Ba3HfNb4O15 in P4bm; r²SCAN + SOC; energy separation of the spin-split valence bands 4 meV; SOC-induced conduction-band spin splitting 8 meV
VW5Al2 in P-4m2; DFT (r2SCAN); Fermi-level density of states g(EF) in the presence of SOC 0.33 per eV per atom; cohesive energy including spin-orbit coupling 6.35 eV atom⁻¹
Y2Rh5Zn2In in P4/mbm; DFT (r2SCAN); V/N 16.8 Å³/atom
Sr5Sb4 in Cmce; r²SCAN+rVV10 shifted to the HSE06 gap; static refractive index n(0) 3.06; high-frequency dielectric constant 9.34; refractive index at a wavelength of 589 nm 3.61; long-wavelength Δn 0.102; optical birefringence at 589 nm 0.136; E_onset (direct absorption, α = 1/μm) 1.00 eV
SrAg2F8 in I422; r²SCAN shifted to the HSE06 gap; ordinary refractive index at 589 nm 1.64; refractive index at 589 nm for light polarized along c 1.80
Zr2Cu3Zn4 in Fmmm; DFT (r2SCAN); L* value 83; CIELAB a* (+ red, − green) 1; CIELAB yellow-blue coordinate b* 3; C*ab 3
Ba2LaS3 in P-3m1; r²SCAN+rVV10; ΔHf -2.43 eV atom⁻¹
LaPd5Sn2 in Immm; DFT (r2SCAN); La 5d electron count per atom (filled states) 2.0; centroid of the occupied La 5d PDOS (EF = 0) -3.13 eV; La 4f electron count per atom (filled states) 0.2; centroid of the occupied La 4f PDOS (EF = 0) -2.71 eV; Pd 4d electron count per atom (filled states) 9.3; centroid of the occupied Pd 4d PDOS (EF = 0) -3.20 eV
Mg4CuAg3 in P4/mmm; DFT (r2SCAN); σ_abs/V for a small spherical nanoparticle in water at λ = 400–700 nm 11 μm²/μm³; σ_abs/V for a small spherical nanoparticle in water at λ = 700–1350 nm 3.2 μm²/μm³
MgAg4Zn2 in I4/mmm; DFT (r2SCAN); closest Zn–Zn contact distance 2.64 Å; closest Ag–Ag contact distance 2.76 Å; shortest Mg–Ag distance 2.83 Å
EuAgMo2O8 in I-4; DFT (r2SCAN); μ_0M_s 0.44 T
Ag2CoMnCl6 in R3; r²SCAN+U; valence-band hole effective mass within the ab plane 2.8 m0; mh* along c 9.5 m0
Mn2RhZn in F-43m; DFT (r2SCAN); bare Drude plasma energy 3.57 eV; lowest plasmon energy ħω_pl 14.00 eV; solar absorptance at zero transmittance 44 %; T_vis of a 10 nm film 20 %; interband ε2 averaged over 800–2500 nm 33
TmNi4P2 in P42/mnm; DFT (r2SCAN); shortest Ni–P distance 2.28 Å; shortest Tm–P distance 2.77 Å
MnPdCu2 in P4/mmm; DFT (r2SCAN); μ_0M_s 1.04 T; P(EF) -15 %
Er3Fe5O12 in Ia-3d; r²SCAN+U; mean Bader effective charge QB of Er 2.24 e; mean Bader effective charge QB of Fe 1.84 e; mean Bader effective charge QB of O -1.33 e
Ca2Rh2In3Sn in Cm; DFT (r2SCAN); single-crystal elastic constant C11 93.4 GPa; single-crystal elastic constant C12 47.6 GPa; single-crystal elastic constant C13 50.3 GPa; single-crystal elastic constant C22 122 GPa; single-crystal elastic constant C23 75.2 GPa; single-crystal elastic constant C33 104 GPa
C5H2AgN5 in Pna2_1; r²SCAN+rVV10 shifted to the HSE06 gap; static refractive index n(0) 2.02; high-frequency dielectric constant 4.06; refractive index at a wavelength of 589 nm 2.13; long-wavelength Δn 0.374; optical birefringence at 589 nm 0.397; Abbe value 9.9
AgZn8 in C2/m; DFT (r2SCAN); 450 nm reflectance 79 %; 550 nm reflectance 74 %; 633 nm reflectance 73 %; 650 nm reflectance 72 %
MoCrB in Pmma; DFT (r2SCAN); closest B–B contact distance 1.93 Å; shortest Cr–B distance 2.14 Å; shortest Mo–B distance 2.34 Å
Y3Mg2Cu7 in R-3m; DFT (r2SCAN); interband ε2 averaged over 800–2500 nm 43
SrCoN3 in C2/m; DFT (r2SCAN); mh* (5° from c) 0.47 m0; hole effective mass mh* at 5° from the (100) normal 5.2 m0; mh* (∥ b) 7.4 m0
Li2MnVSe4 in P2/m; DFT (r2SCAN); V/N 18.8 Å³/atom
Nb4GeC2P in P-6m2; DFT (r2SCAN); electric field gradient Vzz at Ge -12.1 ×10²¹ V/m²; η of the EFG at Ge 0.00; absolute value of the nuclear quadrupole coupling constant of germanium 57.2 MHz; highest NQR transition frequency for Ge 9.53 MHz; electric field gradient Vzz at C 0.21 ×10²¹ V/m²; η of the EFG at C 0.00